When CaSc2Te4 (C2/m) (temperature: 300) is calculated with Boltzmann equation in r²SCAN, the average lattice thermal conductivity at 300 K from the Boltzmann transport equation with r2SCAN is 3.29 W/m·K, the lattice thermal conductivity along the least conductive direction at 300 K (r2SCAN) is 1.99 W/m·K, the max-to-min anisotropy ratio of the phonon thermal conductivity at 300 K from r²SCAN BTE calculations is 2.28, the mean relative phonon linewidth at 300 K (BTE, r2SCAN) is 1.97 % and the ratio of coherence conductivity κc to total lattice thermal conductivity κL at 300 K (BTE with the r2SCAN functional) is 3.35 %.